First-principles data

According to DFT-PBEsol, tetragonal LiZn<sub>2</sub>GaS<sub>4</sub> in I-42m, No. 121 (at a pressure of 10 GPa) has a minimum optical phonon frequency ω<sub>min</sub> at the Γ point (imaginary modes negative) of 78.82 1/cm, an average high-frequency dielectric constant of 5.724, a n<sub>avg</sub> (long-wavelength limit, mean over directions) of 2.393 and an optical anisotropy Δn (n<sub>e</sub> − n<sub>o</sub>) of 0.019.
According to DFT-PBEsol, ZrTaGe2Si2 in C2/m has a minimum optical phonon frequency ω<sub>min</sub> at the Γ point (imaginary modes negative) of 122.6 1/cm, an electron-phonon coupling parameter of 0.596 and an electronic mean free path at room temperature of 4.946 nm.